According to r2SCAN ΔSCF on r2SCAN+rVV10 geometries, a C atom (bonded to 3 H and O; one of 4 alike) of intact adsorbed Ti(OMe)4 on clean (0001) face of Al2O3 in the alpha phase (coverage 0.73 per nm²) (remark: its lab check passed, but had no case like this) has a C 1s core-level binding energy (CLBE, from the surface's pre-adsorption vacuum level, aligned to one measured peak) of 291.74 eV. According to G0W0@ωB97X-D3(BJ)//ωB97X-D3(BJ), gaseous Se(vinyl)2 (name: divinylselenium) (remark: not checked against measurements) has an ionization energy of occupied level 11, counted from the highest, degenerate levels grouped of 21.9 eV, an ionization energy of occupied level 12, counted from the highest, degenerate levels grouped of 24.5 eV and an ionization energy of occupied level 13, counted from the highest, degenerate levels grouped of 25.3 eV. At the r2SCAN on HSE06 geometries level, Co on C's site in C (space group Fd-3m) (charge 0, spin 1/2, about C2v symmetry, nucleus: C with 4 C at 1.51 to 1.55 Å, 2.62 Å from the atom with the most spin, mean of 4 alike) (remark: in a test radical the isotropic part was over 25% off the all-electron value) shows an isotropic ¹³C hyperfine coupling constant of 11.6 MHz and a dipolar part of the ¹³C hyperfine interaction, (A∥ − A_iso)/2 of 1.64 MHz. At the HISS level, a N atom occupying an O lattice site in rutile stannic oxide (net spin 1 μB at charge +4 and 2 μB at charge +3, in a metastable form at charge +3) (remark: it has rearranged away from the named sites; the same atoms are lower as another defect; one charge is never the lowest (negative U); such barriers missed their lab check, and real ones can be far lower) shows a classical hole-capture energy barrier from the crossing of the configuration-coordinate curves, initial charge +3 of 0.72 eV. At the r2SCAN+rVV10 level, wurtzite AlN with Zn on 16.7% of the cation sites and Zr on 16.7% of the cation sites ((0001) film at 0% biaxial strain, one quasi-random Al32Zn8Zr8N48 cell, lowest unconstrained path found for polarization reversal in 48 formula units) shows a volume per cation at the transition state of 22.82 Å^3, a c/a ratio in the transition-state geometry of 1.578 and a calculated band gap (at the transition state) of 2.0 eV. At the rev-vdW-DF2 level, an ordered monolayer of the alcohol C8H18O (R-OH → RO* + ½ H2, R = octyl) on bare Mo(110) (4.77 molecules per nm², 1 per cell) (remark: not checked against measurements) shows an average reaction energy per adsorbate (uncoated surface and gas as reference, negative = favourable) of -2.23 eV, an areal reaction energy ΔE/A (uncoated surface and gas as reference, ΔE < 0 favorable) of -10.7 eV/nm² and a substrate workfunction (WF) before SAM deposition of 4.83 eV. At the HSE06 level, Cu on Al's site in GaAlSb2 (space group P-4m2) (an ordered alloy) (remark: spin-orbit coupling matters here, and is left out; may be too deep; less sure for a partly filled d or f shell; this method missed its lab check) shows a trap level E_t − E_v (-1/-2) of 0.47 eV and a trap depth E_c − E_t (-1/-2) of 0.62 eV. At the HSE06 ΔSCF on r2SCAN+rVV10 geometries level, a Cl atom (bonded to Zr) of intact adsorbed ZrCl4 on HfO2(001) (monoclinic, clean surface) (coverage 0.95 per nm²) (remark: not checked against measurements; the surface is metastable, as it has a lower form; partly dissociated, with a bond stretched by over 18%; a bond of the surface opens) shows an E_B(Cl 2p3/2) − E_B(Cl 2p3/2, Cl bonded to Zr in ZrCl4 gas) of -2.30 eV. At the r2SCAN level, Br trapped at a vacancy of Mo in molybdenum mononitride (MoN) (space group Pnma) (Br next to 5 Mo and 6 N, host N displaced off the lattice sites) (remark: rough, from a coarse k-mesh) shows an Ω_rel of 14.9 Å^3. At the HISS level, Mg_Ga defect close to the pseudomorphic Al0.25Ga0.75N-on-GaN(0001) interface (3.7 Å into the GaN from interface 1, the Ga face, (0001), of GaN against Al0.25Ga0.75N) (remark: one site in one model; the same calculation in HSE06 missed its lab check) shows an ε(0/-1) − E_VBM, GaN of 0.39 eV. According to optB88-vdW//rev-vdW-DF2, the reaction H2* → 2 H* on Si-terminated IrSi(011) (axes b < a < c) precovered with 15.3 Si per nm² (1.57 nm² cell) (remark: the same calculation in rev-vdW-DF2 missed its lab check on clean surfaces' barriers; the surface itself rearranges; the layer is metastable) has a transition-state energy relative to the separately adsorbed products of 2.35 eV. At the HSE06 on r2SCAN geometries level, an O atom (bonded to 4 Zn; 3.46 Å from the defect) at an O vacancy holding two H (charge +2; as one H on metal and a hydroxyl; the missing O was bonded to 4 Zn; nearest metals Zn at 1.7 Å, Zn at 2.0 Å, Zn at 2.2 Å, Zn at 2.6 Å and In at 3.1 Å) in amorphous In-Zn oxide (In:Zn = 1:5) (remark: such values missed their lab check; a learned potential made the glass; includes a lasting rearrangement of the glass) shows a C_Q(¹⁷O) of -1.21 MHz. According to LAK on r2SCAN geometries, an O atom (bonded to 2 In and 1 Zn; 3.48 Å from the defect) at an O vacancy holding one H (charge -1; as H on metal; the missing O was bonded to 2 In and 1 Ga; nearest metals Zn at 1.6 Å, Ga at 1.7 Å, In at 2.3 Å, In at 2.5 Å and In at 3.7 Å) in amorphous phase of In-Ga-Zn-O with 1:2:1 cation stoichiometry (remark: such values missed their lab check; a learned potential made the glass; metals trap two of the electrons, and in HSE06 such forms are almost never as stable as charge +1) has a C_Q(¹⁷O) of -2.71 MHz. At the LDA on r2SCAN+rVV10 geometries level, a wurtzite Al0.67Sc0.33N(0001) capacitor with short-circuited Mo(110) electrodes (8 cation planes thick, ordered alloy with zigzag chains of the rarer cation, bcc Mo strained to fit the film, abrupt single-domain model, with 1/3 N added for each outermost cation at its top interface, at the bottom electrode) (remark: the same calculation in r2SCAN+rVV10 missed its lab check; an electrode reconstructed; includes any change in the interface's bonding) shows a Δφ_Bn on switching P from pointing toward the electrode to pointing away from it of -0.33 eV. According to r2SCAN with semicore states, an O atom (bonded to 3 In at 2.12 to 2.16 Å) in amorphous ternary oxide containing indium and zinc in a mole ratio of 5 to 1 (defect-free, quenched sample 3) (remark: such values missed their lab check; a learned potential made the glass) has a C_Q(¹⁷O) of 2.59 MHz. At the r2SCAN+rVV10 level, a free-standing 6-cation-layer film of hexagonal P-3m1 La2O3 with (01-11) faces (indexed on a 3.9 × 3.9 × 6.1 Å cell, 2×1 cell, with 1 × (O replaced by 2 Cl) on each face per 55 Å² cell) (remark: the same calculation in HSE06 missed its lab check; the k-mesh can miss a band edge) shows a mean bulk-based ionization potential (IP) of the top and bottom surfaces of 7.40 eV. According to PBEsol, the band of the rock of CH3 bonded to N (the 2nd highest in wavenumber of 3 such; one mode per cell) at the reacting site after the step N-Hf(NH2)(NMe2)2* + NH3 → N-Hf(NH2)2(NMe2)* + HNMe2 (earlier: Hf(NMe2)4 binds at N-H and loses NMe2 as HNMe2, then NH3 replaces the grafted group's NMe2 with NH2, releasing HNMe2) on NH2/NH-terminated β-Si3N4(0001) (6.0 NH2 nm⁻², 6.0 NH nm⁻²) (1.5 nm² cell) (remark: such values missed their lab check in r2SCAN+rVV10; another conformer than in r2SCAN+rVV10; the product may have lower forms) has a band position (harmonic approximation) of 1099 1/cm. At the r2SCAN+rVV10 on r2SCAN geometries level, cleavage through a sheet of Cd on Rh sites in the (111) plane of metallic rhodium (Rh) (space group Fm-3m) (4.0 Cd per nm² or 1 per 4 primitive cells of the plane, neutral cell, cut between atomic planes 2.19 Å apart) (remark: not checked against measurements; r2SCAN probably overstates the clean faces' magnetism) shows a rigid ΔW_sep per Cd atom (doped minus pure crystal) of -0.85 eV, a rigid-block cohesive strength estimated at the separation of maximum traction in r2SCAN of 32.8 GPa and a peak traction change Δσ_max/σ_max,0 relative to the pure crystal (estimated at the r²SCAN peak opening) of -11.6 %. According to r2SCAN+rVV10//rev-vdW-DF2, cyclo[CH(O)CHCH2CH2CHCH]* + O* → cyclo[CH(O)CHCHCH2CHCH]* + OH* on Ir(100) (remark: the same calculation in rev-vdW-DF2 missed its lab check) has an activation energy relative to the separately adsorbed reactants of 1.24 eV. According to HSE06, a Ge dangling bond back-bonded to three Ge atoms near the GeO2/Ge(110) interface (0.9 Å into the Ge from interface 1) (remark: one site in one model; this method failed its lab check on Si and SiC) has a vertical (Franck–Condon) transition level from charge state 0 to -1, above E_V of Ge of 0.61 eV, a reorganization energy in the final charge state, q = 0 → -1 of 0.50 eV, a vertical (Franck–Condon) transition level from charge state -1 to 0, above E_V of Ge of -0.23 eV, a reorganization energy in the final charge state, q = -1 → 0 of 0.34 eV and a mass-weighted displacement ΔQ between charge states 0 and -1 of 5.3 amu^½ Å. At the r2SCAN with a full core hole level, an O atom (of a hydroxyl; neighbours Zn at 2.02 Å (which has 4 O), Zn at 2.06 Å (4 O), In at 2.20 Å (5 O); H at 0.990 Å; 0.99 Å from the defect) at interstitial H (charge +1; as a hydroxyl; nearest metals Zn at 2.4 Å, Zn at 2.4 Å, Zn at 2.6 Å, Zn at 2.6 Å and In at 2.6 Å) in amorphous ternary oxide containing indium and zinc in a mole ratio of 1 to 3 (remark: such values missed their lab check; a learned potential made the glass) shows an O K-edge XANES onset shift (same atom, with defect minus without) of 1.81 eV and a shift of the intensity-weighted mean energy of the O K-edge absorption vs. the same atom with the defect absent of 0.97 eV. According to r2SCAN, an In atom (neighbours O at 2.04, 2.12, 2.12, 2.19 and 2.19 Å; nearest metal Ga at 3.17 Å; 1.83 Å from the defect) at an O vacancy (charge +2; the missing O was bonded to 2 In and 2 Zn; nearest metals In at 1.8 Å, Zn at 2.0 Å, Zn at 2.3 Å, In at 3.0 Å and Ga at 3.3 Å) in amorphous phase of In-Ga-Zn-O with 2:3:1 cation stoichiometry (remark: not checked against measurements; a learned potential made the glass; without the cell's charged background, about 0.2 eV higher per unit of positive charge; with the core hole its sign may differ) has an initial-state chemical shift of the In 1s binding energy from its mean in the defect-free film of -0.28 eV and a defect-induced initial-state shift in the In 1s binding energy of the same atom of -0.58 eV. According to r2SCAN+rVV10, Zn adatom on free-standing O-doped 1H-WSe2 monolayer (one upper-face Se replaced by O) (where it lands from below) (remark: this method missed its lab check) has a signed height from the midplane of the layer, positive above of -4.56 Å. At the ωB97X-D3(BJ) level, the gas-phase conversion of RuH2F3 to RuH3F2 via protonolysis by H2 with release of HF shows a d(Ru–H) of the new bond in the first product of 1.57 Å, a Mayer bond order (MBO) of the newly formed Ru–H bond in the first product of 0.68, a first product's Hirshfeld charge on ruthenium of 0.59 e, a length of the newly formed H–F bond in the second product of 0.93 Å and a Mayer bond order of the new H-F bond in the second product of 0.97. According to r2SCAN, Hf interstitial in a-Hf41Si11N48 (relaxed from the largest voids, mean over sites) (remark: not checked against measurements; a learned potential made the glass) has a solution energy with respect to elemental bulk Hf of 0.21 eV. According to PBEsol ΔSCF on r2SCAN+rVV10 geometries, an O atom (in HORu; bonded to H and Ru; accepting an H bond from O) of the adsorbed product of the step O-Ru(C5H5)* + H2O + H2O → O-Ru(OH)* + CpH + H2O (earlier: RuCp2 binds at O-H and loses Cp as CpH) on (101) surface of α-cristobalite SiO2 with a single-silanol density of 4.9 nm⁻² (coverage 0.61 per nm²) (remark: its lab check passed, but had no case like this; the product may have lower forms) has an O 1s core-level binding energy (CLBE, from the surface's pre-adsorption vacuum level, aligned to one measured peak) of 537.09 eV and an O 1s relative binding energy (substrate line set to zero) of -0.85 eV. At the r2SCAN level, a free-standing 0.64 nm diameter [100] nanowire of palladium monosilicide (PdSi) (space group Pnma) (12 atoms per repeat, as Pd6Si6, 300 K, current along the wire) (remark: not checked against measurements) shows a ballistic conductance at E − E_F = -0.2 eV of 1.90 G₀, a ballistic conductance at E − E_F = -0.1 eV of 2.13 G₀, a ballistic conductance at E − E_F = +0.1 eV of 1.03 G₀ and a ballistic conductance at E − E_F = +0.2 eV of 1.00 G₀. According to HSE06 ΔSCF on r2SCAN+rVV10 geometries, a surface O atom (bonded to H and Si, and to Ta of the adsorbate; donating an H bond to O; 0.1 Å below the adsorbate-free surface's top heavy atom) beside intact adsorbed TaF5 on Si(100)(2×1) with 0.5 ML OH and 0.5 ML H paired on each dimer, with OH confined to one side of the row (coverage 0.85 per nm²) (remark: its lab check passed, but had no case like this; the surface is metastable, as it has a lower form) has an O 1s core-level binding energy (CLBE, from the surface's pre-adsorption vacuum level, aligned to one measured peak) of 537.59 eV. According to DD-PBE0 on HSE06 geometries, a Na atom occupying a Ga lattice site in zinc-blende gallium(III) arsenide (charge -1, spin 1/2, about C3v symmetry, nucleus: Ga with 4 As at 2.41 to 2.47 Å, 6.71 Å from the atom with the most spin, mean of 3 alike) has a spin-up minus spin-down electron count in the atom's Voronoi cell of 0.005 electrons. At the PBEsol on HSE06 geometries level, Cl on O's site next to interstitial H in monoclinic ZrO2 (space group P21/c) (charge -1, spin 1/2, on the O site with 3 Zr at a mean 2.09 Å, about C1 symmetry, nucleus: Zr with 6 O at 2.12 to 2.30 Å and 1 Cl at 2.47 Å, with the most spin) (remark: hardly checked against measurements for such a metal; much of the isotropic part may be the PAW potential's error; the isotropic part is numerically unsure by about 3 MHz; the orbital term is left out, and may be large; the isotropic part lacks core polarization) shows a ⁹¹Zr Fermi contact term A_iso of 43.2 MHz. At the r2SCAN level, a Ga atom (neighbours O at 1.82, 1.85, 1.90 and 1.90 Å; nearest metal Ga at 3.11 Å; 2.47 Å from the defect) at interstitial H (charge +1; as a hydroxyl; nearest metals Ga at 2.3 Å, Ga at 2.5 Å, Ga at 2.6 Å, Ga at 3.0 Å and Ga at 3.2 Å) in amorphous ternary oxide containing indium and gallium in a mole ratio of 1 to 5 (remark: not checked against measurements; a learned potential made the glass; without the cell's charged background, about 0.2 eV higher per unit of positive charge; with the core hole its sign may differ) shows an initial-state chemical shift of the Ga 1s binding energy from its mean in the defect-free film of 0.27 eV and a defect-induced initial-state shift in the Ga 1s binding energy of the same atom of 0.77 eV. At the ωB97X-D3(BJ) level, the transition state of the gas-phase oxidative addition MoI4 + CH4 → MoH(CH3)I4 (singlet path) shows a length of the C-H bond being cleaved of 1.68 Å, a Mayer bond order (MBO) of the C–H bond being broken of 0.14, an interatomic distance R(Mo-C) of the incipient bond of 2.21 Å, a Mayer bond index for the forming Mo-C bond of 0.91, an interatomic distance R(Mo-H) of the incipient bond of 1.61 Å and a Mayer bond index for the forming Mo-H bond of 0.72.